DFT results

1. Cu3Au-type VIr3, at 6 GPa: PBEsol+DMFT calculated band gap 0.00 eV